Calculated properties

compound; system; functional; remark; distance from the Mn atom to its nearest neighbour, S (charge +1) [Å]; displacement of the Mn atom from the lattice site (charge +1) [Å]; distance from the Mn atom to its nearest neighbour, S (charge 0) [Å]; displacement of the Mn atom from the lattice site (charge 0) [Å]; distance from the Mn atom to its nearest neighbour, S (charge -1) [Å]; displacement of the Mn atom from the lattice site (charge -1) [Å]
2H-WS2; Mn atom occupying a W lattice site; HSE06; this charge state isn't settled; 2.32; 0.01; 2.28; 0.10; 2.46; 0.01